Crystal  Symmetry  Theory  Remark  Near-Fermi-level density of states (DOS, window half-width ≈ 0.4 eV) [states/eV per atom]  Spin polarization P close to the Fermi level [%]  Largest local spin magnetic moment μ_spin [μ_B]
Mg4Mn4Si3Ge  I4mm  HISS  not the ground state  0.234  -16.89  4.348